DFT results

Ag₂Se₄Te [Pbam]
functional: r2SCAN+SOC
density of electronic states g(E) within roughly 0.4 eV on either side of the Fermi level: 0.414 states/eV per atom

Ga₂Mg₂Pt₃ [R3̄m], indium substitutional on gallium (In_Ga), 1 in 14
functional: TM
density of electronic states g(E) within roughly 0.4 eV on either side of the Fermi level: 0.248 states/eV per atom

δ′-NNb [P6₃/mmc], cadmium substitutional on niobium (Cd_Nb), 1 in 18
functional: r2SCAN+SOC
density of electronic states g(E) within roughly 0.4 eV on either side of the Fermi level: 0.262 states/eV per atom

CoIn₆ [P4/mmm]
functional: v2-sregTM
density of electronic states g(E) within roughly 0.4 eV on either side of the Fermi level: 0.618 states/eV per atom

LaZn5Ga7 [C2], neutral Ga vacancy (next to 5 Ga, 2 La and 5 Zn), 26-atom cell
functional: r2SCAN+rVV10
density of electronic states g(E) within roughly 0.4 eV on either side of the Fermi level: 0.320 states/eV per atom

FeHf₄Si [P4/mcc]
functional: DFT (PBEsol)
density of electronic states g(E) within roughly 0.4 eV on either side of the Fermi level: 1.080 states/eV per atom
arithmetic mean of the Voigt and Reuss shear moduli: 40.84 GPa
Young's modulus E in the Hill approximation: 111.1 GPa
elastic modulus C11: 221.5 GPa
elastic modulus C12: 122.8 GPa
elastic modulus C13: 93.06 GPa

CSi₃Sn [Imm2], germanium substitutional on carbon (Ge_C) (next to 4 Sn), 1 in 10
functional: HSE06 hybrid DFT
density of electronic states g(E) within roughly 0.4 eV on either side of the Fermi level: 0.036 states/eV per atom

CaV4O10 [Pm], Zr substituting for V (site 1 of 4), 1 in 8
functional: HSE06 hybrid DFT
density of electronic states g(E) within roughly 0.4 eV on either side of the Fermi level: 0.023 states/eV per atom
maximum atom-resolved spin moment: 0.767 μB

In3Al3P5Sb [P3m1], Ge substituting for Al (site 2 of 3), 1 in 12
functional: r2SCAN meta-GGA
density of electronic states g(E) within roughly 0.4 eV on either side of the Fermi level: 0.079 states/eV per atom

L21 AlNi₂V, cobalt substitutional on nickel (Co_Ni), 1 in 16
functional: r2SCAN meta-GGA
density of electronic states g(E) within roughly 0.4 eV on either side of the Fermi level: 0.890 states/eV per atom
near-EF spin polarization: -0.58 %
maximum atom-resolved spin moment: 1.430 μB

4Hc-Se₂Ta
functional: r2SCAN+rVV10
density of electronic states g(E) within roughly 0.4 eV on either side of the Fermi level: 0.651 states/eV per atom

AlSn₃Zr₅ [P6₃/mcm], lead substitutional on aluminum (Pb_Al), 1 in 4
functional: HSE06 hybrid DFT
density of electronic states g(E) within roughly 0.4 eV on either side of the Fermi level: 0.487 states/eV per atom